| crystal | symmetry | case | theory | result | observed |
|---|---|---|---|---|---|
| ordered Ru2ZnSn0.5Ge0.5 | No. 123 | superlattice period 1 + 1 | PET-OMat-S (machine-learned potential) | average volume per atom 14.6 Å3/atom | - |
| hcp Au | No. 194 | - | DFT-PBE | computed band gap 0.00 eV | Au (phase not stated): band gap 0 eV (a metal, no gap) |
| BaSrHfZrO6 | P4mm | 1 + 1 superlattice | PET-OMat-S (machine-learned potential) | average volume per atom 14.7 Å3/atom | - |
| AgIr | No. 123 | superlattice period 3 + 3 | DFT-PBE | ρ_calc 15.59 g/cm^3; mean NN distance 2.740 Å; a-axis lattice constant 2.785 Å; c-axis length 12.36 Å; mean separation ⟨d⟩ between iridium and its 12 closest neighbors 2.772 Å; mean separation ⟨d⟩ between silver and its 12 closest neighbors 2.888 Å | - |